First-principles data

r2SCAN+D3(BJ) predicts that SnGe3S6Se2 (P1) has a formation enthalpy of -0.44 eV per atom.
GGA-PBE gives MoNbSe4 (P-6m2, #187) a near-Fermi-level density of states (DOS, window half-width ≈ 0.4 eV) of 0.398 states/eV per atom.